Calculated properties

At the transition-state theory on rev-vdW-DF2//r²SCAN+rVV10 level, the reaction N-H* + Ru(EtCp)(NC4H4) → N-Ru(EtCp)* + pyrrole (Ru(EtCp)(NC4H4) = (ethylcyclopentadienyl)(pyrrolyl)ruthenium) at a full inhibitor layer of acetic acid (bound by AcOH + NH2* → C2H3O2* + NH3; 4.3 per nm²) on a-Si<sub>3</sub>N<sub>4</sub> surface bearing 4.3 NH<sub>2</sub> groups and 4.3 NH groups per nm² (1.16 nm² supercell, gas pressure 10 Pa) (remark: not checked against measurements; its edge-sharing tetrahedra may be unusually reactive; one patch of a glass that a learned potential made; the slab has a lower form; with estimated vibrations) shows a log10 of the net turnover frequency in s⁻¹ at 150 °C, neglecting competing reactions of -20.0, a log10 of the net turnover frequency in s⁻¹ at 250 °C, neglecting competing reactions of -16.5 and a log10 of the net turnover frequency in s⁻¹ at 350 °C, neglecting competing reactions of -14.1.
At the GGA-PBEsol level, tetragonal (P42/nmc) Hf0.5Zr0.5O2 with Y on 6.25% of the cation sites and compensating vacancies on 1.56% of the O sites (clamped to the polar phase's (111) plane at +2% biaxial strain, in its own lowest orientation, one quasi-random Hf15Zr15Y2O63 cell) (remark: the same calculation in r2SCAN+rVV10 missed its lab check; the tetragonal cell is distorted, and is tetragonal only on average) shows an orientationally averaged static dielectric constant, clamped cell of 37.1, an out-of-plane static permittivity at fixed strain, fourfold axis about 55° from the film normal of 28.0, a lowest principal low-frequency permittivity at constant strain, electronic plus ionic of 21.1, an ε<sub>2</sub>^S (static, ε<sub>1</sub>^S ≤ ε<sub>2</sub>^S ≤ ε<sub>3</sub>^S, principal values) of 33.3 and a largest principal static ε<sub>r</sub> at constant strain of 56.9.
According to HSE06 ΔSCF on r²SCAN geometries, a vacancy of Ti in tetragonal SrTiO3 (space group I4/mcm) (charge -4, atom: Sr with 12 O at 2.57 to 2.98 Å, 3.2 Å from the defect) (remark: such values missed their lab check, which had only other elements) has a Sr 3d core-level binding energy shift from the defect-free crystal of 0.05 eV.
At the r²SCAN level, an O atom (bonded to 2 In and 2 Ga; 3.34 Å from the defect) at interstitial H (charge +1; as a hydroxyl; nearest metals Ga at 2.5 Å, Ga at 2.5 Å, Ga at 2.7 Å, Ga at 2.7 Å and Ga at 2.8 Å) in amorphous oxide with a metal composition of In:Ga:Zn = 1:4:1 (remark: not checked against measurements; a learned potential made the glass; without the cell's charged background, about 0.2 eV higher per unit of positive charge; with the core hole its sign may differ) shows an initial-state chemical shift of the O 1s binding energy from its mean in the defect-free film of -0.11 eV and an initial-state O 1s core-level shift (CLS) from the same atom's binding energy in the pristine structure of 0.14 eV.
According to HSE, cobalt-doped tetragonal HfO<sub>2</sub> (space group P42/nmc) with Co on 9.38% of its cation sites and compensating vacancies on 4.69% of its O sites (zero external stress, random alloy modelled by one Hf<sub>29</sub>Co<sub>3</sub>O<sub>61</sub> SQS) (remark: not checked against measurements; the tetragonal cell is distorted, and is tetragonal only on average) has a min(a<sub>pc</sub>, b<sub>pc</sub>, c<sub>pc</sub>) of 5.079 Å, an intermediate-length cell edge in the pseudocubic setting of 5.086 Å and a longest pseudocubic lattice constant of 5.108 Å.
At the spin-polarized r²SCAN+rVV10 on geometries relaxed without spin level, tetragonal (P4mm) PbZr<sub>0.5</sub>Ti<sub>0.5</sub>O<sub>3</sub>(001) sandwiched between IrO<sub>2</sub>-terminated SrIrO<sub>3</sub>(001) electrodes under short-circuit conditions (17 cation planes thick, ending in PbO, ordered alloy, cubic perovskite SrIrO3 strained to fit the film, abrupt single-domain model) (remark: the same calculation in r2SCAN+rVV10 missed its lab check; sensitive to spin; includes any change in the interface's bonding) shows a change in electron Schottky barrier height on polarization reversal (P away from minus toward the electrode) of 1.07 eV.
According to r²SCAN, an O atom (bonded to 1 In and 2 Ga; 3.00 Å from the defect) at an O vacancy holding one H (charge +1; as H on metal; the missing O was bonded to 1 Ga and 3 Zn; nearest metals Zn at 1.8 Å, Zn at 1.9 Å, Zn at 2.6 Å, Ga at 3.0 Å and In at 3.4 Å) in amorphous InGaZnO4 (remark: not checked against measurements; a learned potential made the glass; without the cell's charged background, about 0.2 eV higher per unit of positive charge; with the core hole its sign may differ) has an initial-state chemical shift of the O 1s binding energy from its mean in the defect-free film of -0.26 eV and an initial-state O 1s core-level shift (CLS) from the same atom's binding energy in the pristine structure of 0.03 eV.
At the RPBE//rev-vdW-DF2 level, CH<sub>2</sub>N(C)CH<sub>2</sub> on Ni-terminated δ-Ni<sub>2</sub>Si(100), indexed with b < a < c (remark: the same calculation in rev-vdW-DF2 missed its lab check) shows a reaction energy to form it from the gases CH<sub>4</sub>, NH<sub>3</sub> and H<sub>2</sub> of 6.11 eV.
According to PBE0-D3(BJ), the gas-phase reaction Hf(NMe2)3(hfac) → Hf(NMe2)3 + hfac (hfac: hexafluoroacetylacetonato) has a shortest Hf-O distance to the leaving group in the reactant geometry of 2.196 Å, a longest hafnium-oxygen distance to the departing ligand in the reactant of 2.199 Å, a Σ(Wiberg-Mayer bond orders) to the leaving ligand of 0.82, a total Bader charge of the departing ligand in the reactant complex of -0.80 e and an electronic dissociation energy with fragments kept at their geometries in the reactant of 619 kJ/mol.
According to GGA-PBEsol, In at the Σ3 symmetric tilt boundary with (112) boundary plane and [1-10] tilt axis in fcc Cu (A = 0.63 nm² per solute) (remark: the same calculation in r2SCAN missed its lab check) has an E<sub>seg</sub>,min (from a bulk Cu substitutional site, negative if bound) of -0.36 eV.
At the r²SCAN+rVV10 level, a surface Ir atom (bonded to H and 9 Ir, and to C of the adsorbate; level with the adsorbate-free surface's top heavy atom; one of 2 alike) beside reacted SiMe3(NHSiMe3) (split into C4H13NSi2 (on Ir) and 2 × CH3 (on Ir)) on pristine Ir(111) (areal coverage of 0.98 per square nanometer) (remark: other products may be lower) shows a bond distance R(Ir–H) of 1.72 Å, a minimum bond distance r<sub>min</sub>(Ir–Ir) of 2.68 Å, a d<sub>max</sub>(Ir–Ir) of 2.77 Å and an Ir–C(ads) bond length of 2.18 Å.
At the HSE06 at r²SCAN's lattice level, a H<sub>i</sub>-H<sub>i</sub> pair in hafnium(IV) silicate (HfSiO<sub>4</sub>) (space group I4<sub>1</sub>/amd) (charge -2, C2 symmetry, local vibrational mode: the 2nd highest of 4, shared by the defect's H and H) shows a harmonic frequency of 2032 cm⁻¹.
According to r²SCAN+rVV10, polar orthorhombic (Pca21) Hf0.5Zr0.5O2 with Ga on 12.5% of the cation sites and compensating vacancies on 3.12% of the O sites ((111) film at +2% biaxial strain, one quasi-random Hf14Zr14Ga4O62 cell) (remark: the polar phase is strongly distorted) has an effective coordination number of O of 3.1 and an average length of bonds to O of 2.104 Å.
According to RPBE//rev-vdW-DF2, PH adsorbed on Pt(111) (remark: the same calculation in rev-vdW-DF2 missed its lab check) has a formation energy (reference species: PH<sub>3</sub>(g), H<sub>2</sub>(g)) of -1.73 eV.
At the GGA-PBEsol level, gold cluster containing 3 atoms, supported on titanium(0001) (lowest-energy flat-lying configuration) (remark: the program warned about an electronic state; the slab's magnetism may be an artefact) shows a minimum Au-Au interatomic distance in the cluster of 2.93 Å, a nearest-neighbour distance to surface Ti of 2.59 Å, a total Hirshfeld spin moment of the cluster of 0.0 μ_B and a binding energy of the cluster to the surface, relative to the free cluster in the same frozen geometry (positive if bound) of 10.90 eV.
According to r²SCAN, an O atom (bonded to 1 In, 1 Ga and 1 Zn at 1.82 to 2.11 Å) in amorphous oxide with a metal composition of In:Ga:Zn = 2:1:1 (no defects, quench #1) (remark: such values missed their lab check; a learned potential made the glass) has a ¹⁷O NMR quadrupolar coupling parameter C_Q of 2.20 MHz and a quadrupolar asymmetry of 0.65.